Calculated properties

r2SCAN meta-GGA predicts that FO2Ti2 in C2/c, #15 has an atomic volume of 11.1 Å3/atom.

r2SCAN meta-GGA predicts that BrLiOPb in Pnma, #62 has a net magnetic moment μ of 0.00 μ_B/atom.

r2SCAN meta-GGA predicts that CeOs2Si2 in I4/mmm, #139 (NM calculation) has a formation energy from the elements of -0.76 eV atom⁻¹.

r2SCAN meta-GGA gives K6O2(O2) in C2/m an atomic volume of 20.7 Å3/atom.

HSE06 hybrid DFT gives O9Sr4Ta2 in P321, #150 a calculated direct gap E_g^dir of 5.68 eV.

r2SCAN meta-GGA predicts that Rb2Nb2F11 in I4/mmm has an atomic volume of 18.9 Å3/atom.

r2SCAN meta-GGA gives O4PuRb2 in I4/mmm, #139 an atomic volume of 18.5 Å3/atom.

r2SCAN meta-GGA gives K2Ni(CO3)2 in R-3m an atomic volume of 11.8 Å3/atom.